Crystal	Space group	Method	Remark	Heat of formation [eV atom⁻¹]
Ba2Sr2SnGeS8	Pm	rVV10	doubtful: it includes the strain energy of another functional's geometry	-1.57
rhombohedral Sc3Ti5N8	R-3m	PET-OMat-S (machine-learned potential)	-	-1.85